Task: estimate the rev-vdW-DF2 result for Mo3TiSe6Te2 in #44 (at 8 GPa).
Answer: N(E) within ~0.4 eV of EF 0.413 states/eV per atom

Q: What does r²SCAN+D3(BJ) give for Sb3InTe6 in #166 (R-3m configuration, 0% heteroatomic pairs)?
A: The N(E) within ~0.4 eV of EF is 0.187 states/eV per atom and the energy per atom referenced to the R3m atomic arrangement is 0.617 meV per atom.